With r2SCAN meta-GGA, we obtain for N on O's site next to Zn on Ga's site in InGaZnO4 in P2/m (Ga and Zn ordered in rows, charge +3, C1 symmetry) an average distance between the defect N atom and 2 neighboring O atoms of 1.362 angstrom and a net integrated spin magnetization of 1 μB.

With r2SCAN meta-GGA, we obtain for C at the Al position neighboring H in an interstitial position in alpha-alumina (charge +2, C1 symmetry, local vibrational mode: the highest of 6, mainly a stretch of O-H) (remark: may depend on the cell's size and k-points; rough, as the stretch pulls hard on its neighbours) a harmonic frequency shift on replacing the defect's hydrogen with deuterium of -777.3 cm-1, a ν(H)/ν(D) (harmonic, H → D at the defect) of 1.369 and a change in harmonic vibrational frequency on ¹⁸O labelling of one ¹⁶O lying 1.01 Å from the H of the defect of -9.9 cm-1.

With a collision-limit estimate on PBE0-D3(BJ), we obtain for the gas-phase reaction Mo(CO)5(thf) → Mo(CO)4(thf) + CO (thf: tetrahydrofuran) (remark: not checked against measurements) a log10 k∞ (s⁻¹), upper bound, 200 °C of 1.5, a log10 k∞ (s⁻¹), upper bound, 300 °C of 4.4 and a log10 k∞ (s⁻¹), upper bound, 400 °C of 6.5.

With PBE0-D3(BJ)//ωB97X-D3(BJ), we obtain for the gas-phase dissociative electron attachment e⁻ + GeH3(NEt2) → GeH3⁻ + NEt2 (remark: not checked against measurements) a thermodynamic threshold (T = 0 K) of 1.23 eV.

Calculations on C at the (20-21)[1-210] symmetric tilt grain boundary in hcp Ru (most stable site, one solute atom per 0.72 nm²) with r2SCAN meta-GGA yield a solute-to-nearest-Ru distance for the C solute of 2.05 angstrom, a net Bader charge of the C solute of -0.86 e and a V_Voronoi of the C solute of 8.8 Å^3.

With RPBE//rev-vdW-DF2, we obtain for AlHF on Rh(111) (remark: the same calculation in rev-vdW-DF2 missed its lab check; a bond is so stretched that an adsorbate may be little more than its pieces) an energy of formation from Al(s) and HF(g) of -3.04 eV.

With r2SCAN + Boltzmann transport with electron-phonon scattering, we obtain for Zr2NiP in P21/m (axes b < a < c) (remark: this method missed its lab check on Hall coefficients for a constant mean free path; so anisotropic that a polycrystal's value can lie far from the mean) an orientationally averaged weak-field ordinary Hall coefficient at 295 K of 2.04 ×10⁻¹⁰ m³/C and a μ_Hall (295 K, e-ph scattering only, from direction-averaged quantities) of 4.7 cm²/Vs.

With r2SCAN ΔSCF on HSE06 geometries, we obtain for an Al atom (bonded to 5 O at 1.80 to 1.91 Å; 5.3 Å into the amorphous Al2O3 from the interface) in a stack of all-amorphous Al2O3-on-Si3N4 stack (remark: atoms' shifts narrowly missed their lab check; one small model of the interface; the frozen core made Al's shifts 12% off in test molecules) an Al 2p BE shift (reference: mean peak position inside the amorphous Al2O3 film) of -0.13 eV.

With scalar-relativistic r2SCAN, we obtain for an isolated neutral Sn–Au atom pair (lowest-lying state found, unrestricted orbitals) a ⟨S²⟩ at 0.9 Å of 0.75, a ⟨S²⟩ at 1 Å of 0.76, a ⟨S²⟩ at 1.1 Å of 0.76, a ⟨S²⟩ at 1.2 Å of 3.76, a ⟨S²⟩ at 1.3 Å of 3.76 and a ⟨S²⟩ at 1.4 Å of 3.76.

With DFT (PBEsol), we obtain for zinc blende AlN with Zn on 12.5% of the cation sites and compensating vacancies on 4.17% of the N sites (stress-free, one quasi-random Al42Zn6N46 cell) (remark: not checked against measurements) an energy relative to the wurtzite phase of 65.9 meV per formula unit.

Calculations on a free-standing (100) film of 8 cation layers cut from tetragonal (P42/nmc) HfO2 (indexed on a 3.6 × 3.6 × 5.2 Å cell, bare) with r2SCAN+rVV10 (remark: not checked against measurements; the film left that phase as it relaxed, and what it became depends on the search) yield a separation of cation layers 1 and 2 (layer 1 outermost, mean of the two faces) of 1.160 angstrom, a separation of cation layers 2 and 3 (layer 1 outermost, mean of the two faces) of 2.468 angstrom, a separation of cation layers 3 and 4 (layer 1 outermost, mean of the two faces) of 1.303 angstrom and a separation of cation layers 4 and 5 (layer 1 outermost, mean of the two faces) of 2.367 angstrom.

Calculations on the reaction Ru(C6H6)(chd) → Ru(C6H6)* + chd (Ru(C6H6)(chd) = (benzene)(1,3-cyclohexadiene)ruthenium) at a full inhibitor layer of acetic acid (bound by AcOH + NH2* → C2H3O2* + NH3; 4.3 per nm²), less one molecule per cell, on amorphous Si3N4 with 4.3 NH2 and 4.3 NH per nm² (1.16 nm² cell, gas at 10 Pa) with transition-state theory on rev-vdW-DF2//r2SCAN+rVV10 (remark: not checked against measurements; from a constrained structure, not a true saddle; its edge-sharing tetrahedra may be unusually reactive; one patch of a glass that a learned potential made; the constraint may raise the top; the slab has a lower form; with estimated vibrations) yield a log10 of net reaction events per site per second at 150 °C, disregarding competing reactions of -34.1, a log10 of net reaction events per site per second at 250 °C, disregarding competing reactions of -27.7 and a log10 of net reaction events per site per second at 350 °C, disregarding competing reactions of -23.4.

With PBEsol on HSE06 geometries, we obtain for the Te–vacancy pair in diamond cubic silicon in Fd-3m, no. 227 (charge -1, spin 1/2, about Cs symmetry, nucleus: Si with 4 Si at 2.36 Å, 4.0 Å from the atom with the most spin, mean of 2 alike) (remark: the isotropic part lacks core polarization) a ²⁹Si a_iso of -11.1 MHz and a ²⁹Si anisotropic HFCC A_aniso (A∥ = A_iso + 2A_aniso) of -1.72 MHz.

Calculations on Al diffusion via vacancies in tantalum nitride in P-6m2, no. 187 (substituting for Ta, as a complex with a vacant Ta site) with r2SCAN meta-GGA (remark: a structure wasn't relaxed in its final electronic state) yield a Q_Bader(Al), lowest-energy state of 2.37 e, a magnetic moment of Al in the lowest-energy state of 0.01 μB, a ΔV_rel (ground state) of -2.9 Å^3 and a shortest Al-N distance in the lowest-energy state of 1.85 angstrom.

Calculations on an M-phase (P21/c) Hf0.5Zr0.5O2 (100) film with 6 layers of metal ions and vacuum on both sides (alternating planes of hafnium and zirconium, uptake of 1 HCl per 27 Å² cell on each face) with r2SCAN+rVV10 (remark: not checked against measurements; sensitive to the arrangement of H) yield an average bond length d_avg in cation layer 1 counted from the side where the vacuum level is higher of 2.139 angstrom, an average bond length d_avg in cation layer 2 counted from the side where the vacuum level is higher of 2.133 angstrom, an average bond length d_avg in cation layer 3 counted from the side where the vacuum level is higher of 2.135 angstrom, an average bond length d_avg in cation layer 4 counted from the side where the vacuum level is higher of 2.134 angstrom, an average bond length d_avg in cation layer 5 counted from the side where the vacuum level is higher of 2.133 angstrom and an average bond length d_avg in cation layer 6 counted from the side where the vacuum level is higher of 2.142 angstrom.

With PBE0-D3(BJ), we obtain for the gas-phase reaction Hf(NHMe)4 → HfH(NHMe)3 + HN=CH2 (remark: not checked against measurements; the saddle lies below the separated products) a one-step enthalpic barrier at 298 K of 176.4 kJ/mol and a ΔS^‡ for one step at 298 K, 1 bar of -26 J/(mol K).

Calculations on zb-AlN:La with La on 16.7% of cation sites (zero stress, one Al40La8N48 special quasirandom structure (SQS)) with DFT-LDA (remark: not checked against measurements) yield an energy relative to the wurtzite phase of 135.4 meV per formula unit.

Calculations on the aqueous conversion of [In(NH3)(H2O)5]³⁺ (octahedral, singlet) to [In(NH3)(H2O)6]³⁺ (pentagonal bipyramidal, singlet) (balanced by liquid water) with PBE0-D3(BJ)/SMD//B3LYP-D4 with no outer waters (remark: not checked against measurements) yield a standard Gibbs energy change at 25 °C of 23.4 kJ/mol.

With scalar-relativistic r2SCAN, we obtain for an isolated neutral F–Au atom pair (lowest-energy electronic solution found, interaction potential in units of the bare nucleus–nucleus Coulomb energy) (remark: not checked against measurements) a screening function at an interatomic distance of 1.2 Å of 0.00275, a screening function at an interatomic distance of 1.3 Å of 0.00152, a screening function at an interatomic distance of 1.4 Å of 0.000696, a screening function at an interatomic distance of 1.5 Å of 0.000152, a screening function at an interatomic distance of 1.6 Å of -0.000194 and a screening function at an interatomic distance of 1.8 Å of -0.000527.

With DFT (PBEsol), we obtain for monoclinic (P21/c) ZrO2 with Cd on 3.12% of the cation sites and compensating vacancies on 1.56% of the O sites (stress-free, one quasi-random Zr31CdO63 cell) (remark: not checked against measurements) a shortest edge length of the pseudo-cubic unit cell of 5.137 angstrom, a middle pseudocubic lattice parameter of 5.212 angstrom and a longest pseudocubic lattice parameter of 5.307 angstrom.

With LAK + Landauer transport, we obtain for W at the Σ3 CSL twist boundary on the (110) plane of bcc Mo (substituted for Mo, areal solute concentration 2.37 atoms/nm²) (remark: the same calculation in r2SCAN missed its lab check on pure metals' clean boundaries; the solute hardly binds there; the solute's site lies off the boundary plane; may not be converged) a RA_doped − RA_clean of 0.009 fΩ m², a resistance–area product (RA) of 0.800 fΩ m², an electron reflection coefficient R (mean) of 47.1 % and a ballistic Landauer conductance per unit area of 0.5886 ×10¹⁵ S/m².

With ωB97M-V/C-PCM//B3LYP-D4, we obtain for Si–N bond cleavage by F⁻ in the silicon nitride cluster model Si(NH2)F2-NH2 in aqueous solution (1 M etchant, 3 more waters treated explicitly, associative channel) (remark: this method missed its lab check) a ΔG(TS4) vs. separated reactants (Si-F formation, 25 °C) of 31.5 kJ/mol, a G_rel of the 4th intermediate (adduct, 25 °C, separated reactants as reference) of -15.3 kJ/mol, a TS5 Gibbs free energy w.r.t. reactants at infinite separation (H transfer, 25 °C) of -9.6 kJ/mol, a ΔG(INT5, adduct) at 25 °C relative to separated reactants of -14.2 kJ/mol, a Gibbs energy of the sixth transition state relative to the separated reactants (H transfer, 25 °C) of 3.7 kJ/mol and a Gibbs energy at 25 °C of the sixth reaction intermediate (adduct) minus that of the separated reactants of 1.0 kJ/mol.

With PBE0-D3(BJ)/SMD//B3LYP-D4, we obtain for aqueous-phase scission of the germanium–silicon bond in GeH(OH)2-SiH3 (a molecular model for SiGe) by HF (1 M etchant, 3 more waters treated explicitly, associative channel) (remark: this method missed its lab check; ωB97M-V's barriers for Ge and SiGe are far above those from measured etch rates) a maximum Gibbs energy rise from the reactants or any minimum to a later transition state at 25 °C of 150.9 kJ/mol and a log10 of the reaction rate per bond in 1/s from the Eyring equation at 25 °C with 1 M etchant of -13.6.

Calculations on Ge-substituted Pca2₁ Hf0.5Zr0.5O2, 6.25% of cation sites (ε_biax = 0%, (111) film, one Hf15Zr15Ge2O64 SQS, monodomain, axes: 1 long, 3 along P (P = 0 in fluorite)) with DFT (PBEsol) (remark: not checked against measurements) yield an elastic stiffness constant C11 of 309 GPa, an elastic stiffness constant C22 of 370 GPa, an elastic stiffness constant C33 of 373 GPa, an elastic stiffness constant C23 of 130 GPa, an elastic stiffness constant C13 of 97 GPa and an elastic stiffness constant C12 of 122 GPa.